Task: estimate the optB88-vdW//r2SCAN+rVV10 result for tetrakis(tert-butoxo)hafnium adsorbed on a full inhibitor layer of butylphosphonic acid (bound by BuPO3H2 → PC4H10O3* + ½ H2; 5.7 per nm²), less one molecule per cell, on bare ruthenium(0001) (supercell area of 1.57 nm²) (remark: not checked against measurements; the reference layer relaxed to a lower form).
Answer: molecular adsorption energy (negative if bound) -1.21 eV

Q: What does r2SCAN+rVV10 give for tetrakis(dimethylamido)molybdenum adsorbed on bare C54-TiSi2(001) (1.57 nm² cell) (remark: not checked against measurements; the slab has a lower form)?
A: The molecular adsorption energy (negative if bound) is -4.54 eV.

Q: What does optB88-vdW//r2SCAN+rVV10 give for MoO2Cl2 adsorbed on a full inhibitor layer of thiophene (bound by thiophene → C4H3S* + ½ H2; 3.9 per nm²), less one molecule per cell, on bare TiN(100) (1.78 nm² cell) (remark: not checked against measurements; its electronic state is in doubt)?
A: The molecular adsorption energy (negative if bound) is -3.93 eV.

Q: What does r2SCAN+rVV10 give for butylamine adsorbed on methyl-terminated amorphous SiO₂ with residual OH (2.8 Si-CH₃ and 1.4 OH per nm²), a model of SiOCH (supercell area of 1.45 nm²) (remark: not checked against measurements; one patch of a glass that a learned potential made; the slab may have a lower form)?
A: The molecular adsorption energy (negative if bound) is -1.05 eV.

Q: What does rev-vdW-DF2//r2SCAN+rVV10 give for thiophene adsorbed on bare copper(111) (supercell area of 0.88 nm²) (remark: this method missed its lab check on desorption)?
A: The molecular adsorption energy (negative if bound) is -0.59 eV.

Q: What does optB88-vdW//r2SCAN+rVV10 give for dimethylbis(methylcyclopentadienyl)hafnium adsorbed on amorphous WO3 with 4.1 OH per nm² (a model of tungsten's native oxide) (1.46 nm² cell) (remark: not checked against measurements; one patch of a glass that a learned potential made)?
A: The molecular adsorption energy (negative if bound) is -1.18 eV.

Task: estimate the r2SCAN+rVV10 result for tetrakis(dimethylamido)hafnium adsorbed on a full inhibitor layer of aniline (bound by aniline → C6H6N* + ½ H2; 4.3 per nm²), less one molecule per cell, on clean (110)-oriented NiAl surface (supercell area of 0.92 nm²) (remark: not checked against measurements; crowded by its periodic images).
Answer: molecular adsorption energy (negative if bound) -0.83 eV

Task: estimate the optB88-vdW//r2SCAN+rVV10 result for HfCl4 adsorbed on a full inhibitor layer of butanal (bound by butanal + H* → C4H9O*; 3.0 per nm²), less one molecule per cell, on hydroxylated monoclinic ZrO₂(1̄11) with 4.5 bridging OH nm⁻² (supercell area of 1.33 nm²) (remark: not checked against measurements; includes a rearrangement of the surface).
Answer: molecular adsorption energy (negative if bound) -2.70 eV

Q: What does r2SCAN+rVV10 give for B2H6 adsorbed on amorphous Al2O3 with 7.2 OH per nm² (1.11 nm² cell) (remark: not checked against measurements; includes a surface proton's move; one patch of a glass that a learned potential made; the slab has a lower form)?
A: The molecular adsorption energy (negative if bound) is -0.53 eV.

Task: estimate the r2SCAN+rVV10 result for butanethiol adsorbed on H/Co(0001) (θ = 1 ML, fcc hollows) (supercell area of 0.84 nm²) (remark: not checked against measurements).
Answer: molecular adsorption energy (negative if bound) -0.58 eV

Task: estimate the RPBE//r2SCAN+rVV10 result for methoxo(methyl)bis(methylcyclopentadienyl)hafnium adsorbed on bare tungsten(110) (supercell area of 1.13 nm²) (remark: not checked against measurements; crowded by its periodic images; the adsorbed molecule has a nearly broken bond).
Answer: molecular adsorption energy (negative if bound) 0.48 eV

Task: estimate the rev-vdW-DF2//r2SCAN+rVV10 result for triethylaluminium adsorbed on a full inhibitor layer of butanethiol (bound by BuSH → C4H9S* + ½ H2; 5.9 per nm²), less one molecule per cell, on bare molybdenum(110) (supercell area of 1.54 nm²) (remark: not checked against measurements).
Answer: molecular adsorption energy (negative if bound) -0.53 eV

Task: estimate the optB88-vdW//r2SCAN+rVV10 result for tricarbonyl(trimethylenemethane)ruthenium adsorbed on a full inhibitor layer of acetylacetone (enol) (bound by Hacac → C5H7O2* + ½ H2; 2.4 per nm²) on bare platinum(111) (supercell area of 1.67 nm²) (remark: not checked against measurements).
Answer: molecular adsorption energy (negative if bound) -0.80 eV

Q: What does rev-vdW-DF2//r2SCAN+rVV10 give for benzoic acid adsorbed on a-Si₃N₄ with 4.3 NH₂/nm² and 4.3 NH/nm² (supercell area of 1.16 nm²) (remark: not checked against measurements; one patch of a glass that a learned potential made; the slab has a lower form)?
A: The molecular adsorption energy (negative if bound) is -1.09 eV.

Task: estimate the rev-vdW-DF2//r2SCAN+rVV10 result for tetrakis(dimethylamido)hafnium adsorbed on a full inhibitor layer of acetic acid (bound by AcOH + OH* → C2H3O2* + H2O; 6.7 per nm²) on amorphous HfO2 with 6.7 OH per nm² (1.19 nm² cell) (remark: not checked against measurements; one patch of a glass that a learned potential made).
Answer: molecular adsorption energy (negative if bound) -0.87 eV

Task: estimate the rev-vdW-DF2//r2SCAN+rVV10 result for HfCl4 adsorbed on a full inhibitor layer of acetic acid (bound by AcOH + OH* → C2H3O2* + H2O; 3.8 per nm²) on disordered RuO₂ layer on Ru(0001), with 3.8 OH per nm² (a model of ruthenium's native oxide) (supercell area of 1.57 nm²) (remark: not checked against measurements; its electronic state is in doubt; one patch of a glass that a learned potential made).
Answer: molecular adsorption energy (negative if bound) -1.60 eV

Task: estimate the HSE06-D3(BJ)//r2SCAN+rVV10 result for Ge2H6 adsorbed on bare Ge(100) slab with buckled Ge–Ge dimers in p(2×2) periodicity (supercell area of 1.28 nm²) (remark: not checked against measurements).
Answer: molecular adsorption energy (negative if bound) -0.80 eV

Q: What does HSE06-D3(BJ)//r2SCAN+rVV10 give for bis(ethylcyclopentadienyl)ruthenium adsorbed on a full inhibitor layer of bis(dimethylamino)dimethylsilane (bound by SiMe2(NMe2)2 + H* → SiC4H12N* + C2H7N; 1.4 per nm²) on Cu2O(100) with 5.6 bridging OH per nm² (a model of copper's native oxide) (1.43 nm² cell) (remark: not checked against measurements)?
A: The molecular adsorption energy (negative if bound) is -0.93 eV.